Simulation summary

Formula	System	Theory	Mean length of its Si-Si bonds to the surface (before the kick) [Å]	Si-I bond length within the group (before the kick) [Å]	Total Bader charge of the group (before the kick) [e]
slab of Si(100)-(2×1) with each dimer atom capped by one H and 5.1 caps per nm² subsequently exchanged for I	recoil ejection of SiI from the surface, whole SiI group kicked along the outward surface normal, 3 Si–Si bonds to the surface, group's Si atom 2.35 Å below the topmost atom, 1.18 nm² cell, 0 K	r2SCAN meta-GGA	2.38	2.45	0.01